Co3MgYCaNaSi3 in P4/nmm, No. 129 / r2SCAN+rVV10 / net magnetization 0.0 μ_B/atom
ThAl2CaO6 in Pmn2_1, No. 31 / r²SCAN / self-trapping energy for holes 0.52 eV / depth of the in-gap state of the self-trapped hole 1.49 eV
Ti3V5Co8Cu3Si8 in Pmm2, (130) surface, no spin / r²SCAN (remark: may be polar) / γ_surf 2.6 J/m2
LiThCu4 in P63mc, (10-10) surface / r²SCAN / r²SCAN adsorption energy E_ads of molecularly adsorbed CH4 -0.23 eV
AlGaAg2Se4 in I-4, No. 82 / HSEsol / net magnetization 0.0 μ_B/atom
B20 chromium monogermanide in P2_13, No. 198 / PBEsol / bulk modulus B 172 GPa
Sc2Se2S in R-3m, No. 166 / r2SCAN+rVV10 / formation enthalpy -2.0 eV/atom
V4Al6Ca5O24 in I4_122, No. 98 / HSE06 / static k value 11